Computed values

1. a-SiO2, surface OH number density = 4.1 per nm², etch step (*O)2SiF(OH) + HF(g) → (*O)SiF2(OH) + *OH (HF breaking the Si-O back bond), four-coordinate silicon site, initial bond distances 1.59 Å to fluorine and 1.59, 1.61 and 1.63 Å to oxygen, 1.45 nm² cell: ωB97M-V//r2SCAN+rVV10 with a CCSD(T) cluster correction (remark: not checked against measurements; one patch of a glass that a learned potential made; one site of one small amorphous model; the reference surface relaxed to a lower form; the surface is metastable, as it has a lower form) adsorption energy before reaction (negative if bound) -0.69 eV, reaction energy (from the separated reactants to the product) -0.34 eV